First-principles data

We ran r2SCAN on the (112) surface of Mg7SiN6 (space group Ibam) (remark: may be polar) and found that its surface energy per unit area is 1.79 J/m^2.

We ran r2SCAN on Ga$_3$Cu$_5$La$_2$(021) (space group Ibam, no. 72) and found that its surface energy per unit area is 1.22 J/m^2.

We ran r²SCAN+rVV10 on Sc$_2$La$_2$O$_5$(031) (space group Imma, no. 74) and found that its surface energy per unit area is 1.45 J/m^2.

When Nb$_3$Rb$_2$F$_9$(010) (space group C2/m, no. 12) is calculated with r2SCAN, the surface energy per unit area is 0.15 J/m^2.

When RuNi$_2$La$_4$(110) (space group I$\bar{4}$2d, no. 122) (without spin polarization) is calculated with r²SCAN+rVV10, the surface energy per unit area is 0.94 J/m^2.

When In$_2$Ti$_6$O(401) (space group C2/m, no. 12) is calculated with r2SCAN, the surface energy per unit area is 1.63 J/m^2.

When Ni$_2$U$_4$C$_5$(112) (space group Pmmm, no. 47) is calculated with r2SCAN, the surface energy per unit area is 1.61 J/m^2.

When ordered ZnSnSb$_{0.5}$As$_{1.5}$(31$\bar{1}$) (space group C2, no. 5) is calculated with r²SCAN+rVV10, the surface energy per unit area is 0.74 J/m^2.

We ran r2SCAN on the (201) surface of Ta2MoBe2 (space group P4/mbm) and found that its surface energy per unit area is 3.11 J/m^2.

When CoMg(331) (space group Fd$\bar{3}$m, no. 227) is calculated with r2SCAN, the surface energy per unit area is 1.36 J/m^2.

We ran r2SCAN on V$_7$Ta$_3$Si$_6$(001) (space group Cm, no. 8) and found that its surface energy per unit area is 2.74 J/m^2.

We ran r2SCAN on Ge$_2$SiO$_6$(110) (space group Ibam, no. 72) and found that its surface energy per unit area is 0.96 J/m^2.

We ran r²SCAN+U on MoTaCa$_2$O$_6$(12$\bar{1}$) (space group P2$_1$/m, no. 11) and found that its surface energy per unit area is 1.45 J/m^2.

We ran r2SCAN on C11b Ni$_2$Ta(103) (without spin polarization) and found that its surface energy per unit area is 2.91 J/m^2.

When ordered In$_{1.5}$Al$_{0.5}$O$_3$(21$\bar{3}$1) (space group R$\bar{3}$, no. 148) is calculated with r2SCAN (remark: may be polar), the surface energy per unit area is 1.32 J/m^2.

When the (0001) surface of La7RhTi8Sb8O48 (space group P312) is calculated with r2SCAN, the surface energy per unit area is 1.17 J/m^2.